Compound & Symmetry & Case & Theory & Remark & Result \\
\hline
Rb$_{2}$ScInO$_{4}$ & P2/m & start: r²SCAN & GW (G0W0 from r²SCAN) & - & calculated E$_{g}$ 4.9 eV \\
SrIr$_{3}$B$_{2}$ & P6/mmm & - & r²SCAN & - & mean atomic volume 14 Å³ per atom \\
Hf$_{4}$NS & P6$_{3}$/mmc & (10$\bar{1}$2) facet & r²SCAN & - & E$_{vac}$ − E$_{F}$ 3.9 eV \\
Li$_{2}$Al$_{3}$SbO$_{8}$ & R$\bar{3}$m & - & r²SCAN & - & B$_{0}$ 150 GPa \\
(As, O)-codoped ZnTe (10^16.7 and 10^17.4 cm⁻³, respectively) grown at 700 °C and an anion share of 0 & - & - & VASP (PBEsol with hybrid band edges) & - & acceptor ionization energy E$_{A}$ 0.0495 eV; log10 of the compensating charge concentration in cm⁻³ 14; supersaturation Δμ 0.716 eV \\
Ho$_{2}$MgNi$_{2}$ & P4/mbm & - & r²SCAN & 4f moments left out & magnetization M 0.0 μB per atom \\
Ni7Cd2B7 & Pmmn & - & r²SCAN & - & magnetization M 0.0 μB per atom \\
Mo$_{2}$O$_{5}$Cl$_{2}$ & C2 & - & r²SCAN+D4 & - & magnetization M 0.0 μB per atom \\